First-principles data

monoclinic Ga2 I4 In1 Na1 [P2/m] / r2SCAN+rVV10 / splitting of the top two valence bands: 2.13 eV
monoclinic ordered Mg0.75Zn0.25O [Cm] / r²SCAN / Zn-site Vzz: 0.95 ×10²¹ V/m² / EFG asymmetry parameter η at the Zn site: 0.69 / magnitude of CQ(Zn): 2.81 MHz / highest Zn NQR frequency: 0.781 MHz